- standard-density a-SiO2 network prepared by the bond-switch technique, one H2O molecule: r²SCAN+rVV10 (remark: not checked against measurements; the glass is a bond-switching model) binding energy at the deepest site in the host (free gas as zero, negative if bound, median across 5 cells) -0.61 eV, median of the minimum-energy-site solution energies of 5 cells (ZPVE included, free gas as reference, negative means bound) -0.48 eV